DFT results

With PET-MAD-S 1.6 (machine-learned potential), we obtain for MoNbN2 [P-3m1, no. 164] a stiffness matrix element C44 of 149.7 GPa.
With DFT-PBE, we obtain for Al2LaBaGe2 [Pmm2, no. 25] a crystallographic density Dx of 5.060 g/cm³, a mean nearest-neighbour (NN) spacing of 2.802 Å, a cell parameter a of 4.347 Å, a b-axis lattice constant of 4.743 Å, a unit-cell edge length c of 7.568 Å and a mean distance d_avg of the 12 nearest atoms from the Ba site of 3.476 Å.